{"formula": "orthorhombic Cd2 F6 H4 N1 Rb1", "sg": "Pmn2_1", "xc": "QSGW", "QSGW direct band gap [eV]": 9.12}